Calculated properties

rhombohedral C3H12AlN (R3m) by HSE06+D3 → calculated direct band gap 6.819 eV
Sc6WO12 (R-3), +2.4% biaxial strain in the (0001) plane, other dimensions held by r2SCAN+rVV10 → calculated direct band gap 3.675 eV
Ga7AlSe8 (P3m1) by HSE06+D3(BJ) → calculated direct band gap 1.938 eV, directionally averaged hole effective mass (harmonic mean) 0.318 m_0
trigonal MgZn5Se2Te4 (P3m1) by GW (G0W0@r2SCAN) → calculated direct band gap 2.000 eV
tetragonal PbGeAs2 (I-42d) by HSE06 → calculated direct band gap 0.271 eV
tetragonal Y2O2Te (I4/mmm) by HSE06 → calculated direct band gap 3.104 eV
monoclinic CaHgAs (C2/m) by LDA (remark: doubtful) → calculated direct band gap 0.729 eV
tetragonal MgAg2SiTe4 (I-42m), -0.5% uniaxial strain along [110] by HSE06 → calculated direct band gap 1.417 eV, directionally averaged hole effective mass (harmonic mean) 0.323 m_0, strain energy per atom 0.116 meV/atom, σ_uniaxial (tensile > 0) -0.218 GPa
CsNa2Bi (Pmmn) by r2SCAN → calculated direct band gap 0.420 eV
monoclinic Mg2SnCdSe4 (C2/m) by HSE06 → calculated direct band gap 2.143 eV
monoclinic Cd8S6TeSe (Pm), on the lattice of Hg8S6TeSe by HSE06 → calculated direct band gap 1.803 eV, median photon energy of the optical transitions 6.200 eV
monoclinic AlGa3P2As2 (Cm), at 1 GPa by HSE06@PBE → calculated direct band gap 2.149 eV